Simulation summary

We ran B2GP-PLYP-D3(BJ)//ωB97X-D3(BJ) on dissociative electron attachment to gas-phase SrS yielding S⁻ and Sr (remark: not checked against measurements) and found that its thermodynamic threshold (T = 0 K) is 1.50 eV.
When the gas-phase reaction Nb(NEtMe)5 → Nb(NHMe)(NEtMe)4 + C2H4 is calculated with transition-state theory on ωB97M-V//PBE0-D3(BJ) (remark: not checked against measurements), the log10 of the high-pressure-limit unimolecular rate constant k∞ in s⁻¹ at 200 °C is -19.1, the log10 of the high-pressure-limit unimolecular rate constant k∞ in s⁻¹ at 300 °C is -13.3 and the log10 of the high-pressure-limit unimolecular rate constant k∞ in s⁻¹ at 400 °C is -9.3.
When the reaction O-[C4H12NSi]* + HfCp2Cl2 → O-Hf(C5H5)2Cl* + [C4H12NSi]Cl (HfCp2Cl2 = dichlorobis(cyclopentadienyl)hafnium) at a full inhibitor layer of bis(dimethylamino)dimethylsilane (bound by SiMe2(NMe2)2 + H* → SiC4H12N* + C2H7N; 2.1 per nm²), less one molecule per cell, on amorphous SiO2 surface bearing 4.1 OH groups per nm² (A = 1.45 nm², P = 10 Pa) is calculated with transition-state theory on HSE06-D3(BJ)//r²SCAN+rVV10 (remark: not checked against measurements; a spectator ligand has slipped on or left its metal; one patch of a glass that a learned potential made; the reference layer relaxed to a lower form; the slab has a lower form; with estimated vibrations), the log10 of net reaction events per site per second at 150 °C, disregarding competing reactions is -28.8, the log10 of net reaction events per site per second at 250 °C, disregarding competing reactions is -23.7 and the log10 of net reaction events per site per second at 350 °C, disregarding competing reactions is -20.2.
When the bond scission of adsorbed C2H5 that gives CH3* and CH2* on the Al-terminated (100) surface of RuAl is calculated with harmonic transition-state theory on r²SCAN+rVV10//rev-vdW-DF2 (remark: the same calculation in rev-vdW-DF2 missed its lab check on barriers), the log10 of the forward rate constant in s⁻¹ at 200 °C is -11.5, the log10 of the forward rate constant in s⁻¹ at 300 °C is -7.1, the log10 of the forward rate constant in s⁻¹ at 400 °C is -4.0 and the base-10 logarithm of the per-site reverse rate constant in s⁻¹ at 300 °C and unit coverages is -3.1.
We ran binary-encounter-Bethe (BEB) theory on Hartree-Fock orbitals with an ωB97M-V threshold on gaseous Cu(acac)(SMe2) (name: (acetylacetonato)(dimethyl sulfide)copper) (remark: not checked against measurements; its ionization threshold is unsure; Hartree-Fock's electronic state may differ from DFT's) and found that its total ionisation cross section σ_ion for 8 eV electrons is 0.174 Å², its total ionisation cross section σ_ion for 10 eV electrons is 0.697 Å², its total ionisation cross section σ_ion for 12 eV electrons is 1.40 Å², its total ionisation cross section σ_ion for 15 eV electrons is 2.97 Å², its total ionisation cross section σ_ion for 20 eV electrons is 7.50 Å² and its total ionisation cross section σ_ion for 30 eV electrons is 15.1 Å².
We ran RPBE ΔSCF on r²SCAN+rVV10 geometries on a surface Ir atom (bonded to 9 Ir, and to W of the adsorbate; 0.1 Å above the adsorbate-free surface's top heavy atom) beside reacted WOCl4 (split into Cl3OW (on Ir) and Cl (on Ir)) on uncovered (111) face of iridium (adsorbed at a surface density of 0.98 × 10¹⁴ per cm²) (remark: its lab check passed, but had no case like this; other products may be lower) and found that its Ir 4f7/2 core-level binding energy relative to EF (calibrated against one experimental peak) is 60.68 eV and its EB(Ir 4f7/2) − EB(substrate Ir 4f7/2) is -0.13 eV.
We ran LC-ωPBE-D3(BJ)/SMD//B3LYP-D4 on Ge–Ge bond scission by HF2⁻ in water for the germanium model cluster GeH2F–GeH3 (with 3 extra explicit water molecules and 1 M etchant, via an associative route) (remark: this method missed its lab check; no saddle was found, so a constrained structure stands in for it) and found that its G(TS1) − G(separated reactants) for Ge–F formation at 25 °C is 34.0 kJ/mol.
We ran HSE06 on Bi on Ga's site in free-standing monolayer GaS (remark: such sites, shapes and spins missed their lab check) and found that its overall spin moment when the charge is -2 is 0.0 μ_B, its nearest-neighbor Bi–Ga distance in charge state -2 is 2.62 Å and its Bi Bader charge, charge state -2 is 0.23 e.
When the Cl–Mn pair (neutral atoms, isolated) (lowest state found, E(AB) − E(A) − E(B)) is calculated with scalar-relativistic CCSD(T) (remark: not checked against measurements), the V(r = 1.1 Å) is 43.25 eV, the V(r = 1.2 Å) is 27.60 eV, the V(r = 1.3 Å) is 17.23 eV, the V(r = 1.4 Å) is 10.17 eV, the V(r = 1.8 Å) is -1.236 eV and the V(r = 2 Å) is -2.939 eV.
We ran harmonic transition-state theory on r²SCAN+rVV10//rev-vdW-DF2 on the reaction IrCl(CO)* → Ir(CO)* + Cl* on Si-terminated IrSi(011) (axes b < a < c) (remark: the same calculation in rev-vdW-DF2 missed its lab check on barriers) and found that its log10 of the forward rate constant in s⁻¹ at 200 °C is 7.1, its log10 of the forward rate constant in s⁻¹ at 300 °C is 8.0, its log10 of the forward rate constant in s⁻¹ at 400 °C is 8.7 and its base-10 logarithm of the per-site reverse rate constant in s⁻¹ at 300 °C and unit coverages is 4.8.
When substitutional titanium on the hafnium site in m-hafnia (+1 charge state, S = 1/2, symmetry close to C1) is calculated with PBEsol on HSE06 geometries, the total spin population on the Hf atoms is -0.04 electrons, the total spin population on the O atoms is 1.07 electrons and the total spin population on the Ti atoms is -0.03 electrons.
We ran dielectric-dependent range-separated hybrid r²SCAN on an adsorbed Se adatom on a free-standing single puckered layer of GeSe (remark: one charge is never the lowest in HSE06 (negative U); an unsure charge correction; a charge is only barely stable; such values missed their lab check) and found that its E(1-/2-) - E_VBM is 1.99 eV, its E_CBM - E(1-/2-) is 0.67 eV and its charge-state transition energy E(-1/-2) on the absolute vacuum scale is -3.53 eV.
We ran transition-state theory on HSE06-D3(BJ)//r²SCAN+rVV10 on the reaction H2S(g) → SH* + H* (dissociative adsorption) at two bonded surface atoms (bare Ge and bare Ge) on hydrogen-passivated germanium (110) surface outside the reaction site (1.36 nm² slab cell) (remark: r2SCAN+rVV10 missed its lab check on barriers) and found that its decadic logarithm of the rate per available site in 1/s, from the gas phase over the barrier, at 1 Torr and 300 °C is 4.5, its decadic logarithm of the rate per available site in 1/s, from the gas phase over the barrier, at 1 Torr and 400 °C is 4.1, its decadic logarithm of the rate per available site in 1/s, from the gas phase over the barrier, at 1 Torr and 500 °C is 3.8, its log10 of the rate coefficient in s⁻¹ for crossing the barrier out of the adsorbed state at 300 °C is 8.7, its log10 of the rate coefficient in s⁻¹ for crossing the barrier out of the adsorbed state at 400 °C is 9.3 and its log10 of the rate coefficient in s⁻¹ for crossing the barrier out of the adsorbed state at 500 °C is 9.7.
We ran r²SCAN + dilute-defect thermodynamics on an aluminum-site vacancy in niobium trialuminide (I4/mmm) (Al(4d) site in the D0_22 phase) (remark: not checked against measurements) and found that its effective E_f of the defect in stoichiometric material at low T is 2.44 eV.
When Hg2Sr3 (P4/mbm) (at the r2SCAN equilibrium geometry) is calculated with PBEsol + Boltzmann transport with a constant relaxation time (remark: the same calculation in r2SCAN missed its lab check on Hall coefficients for a constant mean free path; a lower, magnetic state may exist; the mean Hall coefficient's sign depends on the scattering that is assumed), the low-field Hall coefficient R0 for H ∥ a at T = 295 K is 1.76 ×10⁻¹⁰ m³/C, the RH (ordinary, B → 0, B ∥ c, T = 295 K, negative if electron-like) is 3.79 ×10⁻¹⁰ m³/C and the directionally averaged low-field Hall coefficient R0 at T = 295 K is 2.44 ×10⁻¹⁰ m³/C.
We ran r²SCAN+rVV10 with HSE06 band edges on substitutional yttrium on the molybdenum site in 2H-molybdenum disulphide (P6_3/mmc) (remark: this method missed its lab check) and found that its highest stable charge state is 0.00 e.
When the reaction O-H* + MoO2Cl2 → O-MoO2Cl* + HCl at a full inhibitor layer of butylphosphonic acid (bound by BuPO3H2 + OH* → PC4H10O3* + H2O; 4.7 per nm²), less one molecule per cell, on amorphous Ta2O5 surface bearing 4.7 OH groups per nm² (A = 1.27 nm², P = 10 Pa) is calculated with transition-state theory on r²SCAN+rVV10 (remark: not checked against measurements; one patch of a glass that a learned potential made; the reference layer relaxed to a lower form; the slab has a lower form; with estimated vibrations), the log10 of net reaction events per site per second at 250 °C, disregarding competing reactions is -7.2, the log10 of net reaction events per site per second at 400 °C, disregarding competing reactions is -5.8 and the log10 of net reaction events per site per second at 550 °C, disregarding competing reactions is -4.9.
We ran TASK on r²SCAN geometries on Sn-doped InGaZnO4 (R3m, 25% of Ga sites substituted, 3.1×10²¹ cm⁻³) (crystal with separate Ga and Zn layers, neutral dopants in a periodic supercell, undoped r2SCAN lattice parameters, without SOC) (remark: the same calculation in HSE06 missed its lab check) and found that its calculated doping-induced band gap change between the host-like band edges is -0.461 eV.
We ran r²SCAN+rVV10//rev-vdW-DF2 on Mo(CH3NCH2) adsorbed on Mo(110) (remark: the same calculation in rev-vdW-DF2 missed its lab check) and found that its ΔEf [Mo(s), CH4(g), NH3(g), H2(g) reference] is 1.94 eV.
When an In atom (bonded to 5 O; 3.92 Å from the defect) at interstitial H (charge -1; as H on metal; nearest metals Zn at 1.7 Å, In at 1.9 Å, Zn at 2.5 Å, Ga at 3.0 Å and In at 3.1 Å) in amorphous mixed oxide of indium, gallium and zinc in the atomic proportions 3:1:1 is calculated with r²SCAN (remark: not checked against measurements; a learned potential made the glass; usually not the lowest form at this charge; without the cell's charged background, about 0.2 eV higher per unit of positive charge; with the core hole its sign may differ), the initial-state In 1s binding energy relative to the average for indium in the defect-free film is 0.07 eV and the defect-induced initial-state shift in the In 1s binding energy of the same atom is -0.06 eV.
When polar orthorhombic (Pca21) HfO2 with Gd on 3.12% of the cation sites and Ta on 3.12% of the cation sites (stress-free, one quasi-random Hf30GdTaO64 cell) is calculated with r²SCAN+rVV10, the cell volume normalised by the number of cation sites is 33.26 Å³ and the mean anion polar displacement (fluorite reference) is 0.286 Å.
When a Cl atom (bonded to Ti of the surface) of reacted MoOCl4 (split into Cl3MoO (on O and Ti) and Cl (on Ti)) on clean anatase TiO2(101) (adsorbed at a surface density of 0.86 × 10¹⁴ per cm²) is calculated with HSE06 ΔSCF on r²SCAN+rVV10 geometries (remark: not checked against measurements; other products may be lower), the Cl 2p3/2 core-level shift (CLS) from the line of Cl bound to Mo in gas-phase MoOCl4 is -2.62 eV.
When the aqueous cleavage of the Si-Si bond of SiH2(OH)-SiH(SiH3)2 (a cluster model of silicon) by water (3 further explicit waters, in pure water, direct path with no adduct) is calculated with ωB97M-V/C-PCM//B3LYP-D4 (remark: this method missed its lab check), the Gibbs energy change ΔG for forming the prereaction complex from the separated reactants at 25 °C is 15.7 kJ/mol, the free-energy barrier from the infinitely separated reactants to the first TS at 25 °C (Si–O bond formation, Si–Si bond rupture and H transfer) is 91.3 kJ/mol, the ΔG of the intermediate vs. separated reactants (bond broken, new group bound to the center, 25 °C) is 65.3 kJ/mol, the Gibbs free energy of the second transition state (H transfer) relative to the separated reactants at 25 °C is 64.5 kJ/mol and the Gibbs energy ΔG of the post-reactive complex relative to the reactants at infinite separation (25 °C) is -79.2 kJ/mol.
We ran PBEsol on Ca-substituted anatase TiO2 with 1 Ca on the Ti sublattice and 1 vacancy on the O sublattice per 16 f.u. (lowest in energy of the arrangements tried, relaxed to σij = 0, P1 space group, ideal anatase frame with a ≤ b, one domain, fixed-strain response at 0 K) (remark: the same calculation in r2SCAN+rVV10 missed its lab check; functionals give different space groups; the cell is polar, so this may be a frozen ferroelectric's response) and found that its avg. static dielectric constant κ is 48.4, its static κ along the a axis is 62.9, its static εr along b is 55.8 and its zero-frequency relative permittivity for E ∥ c is 26.6.
When tungsten (Im-3m) (uniaxial tension along [111] superimposed on a constant hydrostatic tensile stress of 2 GPa, other stress components relaxed, stress and strain relative to the hydrostatic state) is calculated with r²SCAN, the volumetric strain at a tensile strain of 30% is 12.5 %.
We ran ωB97M-V//ωB97X-D3(BJ) on the reactant complex (RC) of the protolysis NbCl5(g) + CH3OH(g) → Nb(CH3O)Cl4(g) + HCl(g) (S = 0) (remark: not checked against measurements) and found that its enthalpy change from the free reactants at 298 K is -81.0 kJ/mol.
When HNEt2 adsorbed on bare C54-TiSi2(001) (non-dissociative adsorption, θ = 0.64 nm⁻²) is calculated with r²SCAN+rVV10 (remark: the thin slab distorts; the surface is metastable, as it has a lower form), the sum of the net atomic Bader charges over the adsorbate is -0.02 e and the adsorbate-induced work-function shift, Δφ is -0.61 eV.
We ran PW6B95-D3(BJ)//ωB97X-D3(BJ) (ωB97X-V for some structures) on gas-phase ligand exchange between WF6 and AlI3 to form WF5I and AlFI2 (remark: not checked against measurements; the saddle lies below the separated products; part of the path wasn't followed, so the barrier may be higher) and found that its enthalpy of activation at 298 K measured from the separated reactants along the singlet path is 18.9 kJ/mol.
When Re2Zr (P6_3/mmc) (at the r2SCAN equilibrium geometry) is calculated with HSE06 + Boltzmann transport with a constant relaxation time (remark: the same calculation in r2SCAN missed its lab check on Hall coefficients for a constant mean free path), the low-field Hall coefficient R0 for H ∥ a at T = 295 K is -0.929 ×10⁻¹⁰ m³/C, the RH (ordinary, B → 0, B ∥ c, T = 295 K, negative if electron-like) is 4.66 ×10⁻¹⁰ m³/C and the directionally averaged low-field Hall coefficient R0 at T = 295 K is 0.935 ×10⁻¹⁰ m³/C.
When the gas-phase reaction TeHEt → TeH + Et is calculated with a collision-limit estimate on PBE0-D3(BJ) (remark: not checked against measurements; spin-orbit coupling is treated only roughly), the log10 of the upper limit to the high-pressure-limit rate constant (s⁻¹) at 200 °C is -5.1, the log10 of the upper limit to the high-pressure-limit rate constant (s⁻¹) at 300 °C is -1.2 and the log10 of the upper limit to the high-pressure-limit rate constant (s⁻¹) at 400 °C is 1.6.
When the dissociative attachment of a free electron to MoHF5 (gas phase, products MoF5⁻ and H) is calculated with r²SCAN-D4//ωB97X-D3(BJ) (remark: not checked against measurements), the thermodynamic threshold (T = 0 K) is -1.49 eV.
We ran PBEsol (partly with r²SCAN force constants) + T-matrix and Boltzmann transport on a substitutional nitrogen atom in carbon (Fd-3m) (defect charge -1, conc. 1E20 cm-3, temp. 300 K, relaxation-time approx., w/o free-carrier scattering) (remark: the same calculation in r2SCAN missed its lab check on dopants that give free carriers; from a small supercell, whose images affect the defect strongly) and found that its frequency up to which the spectral thermal conductivity integrates to 50% of κ_lat is 7.2 THz and its MFP at the 50% point of the phonon thermal conductivity accumulation function is 1100 nm.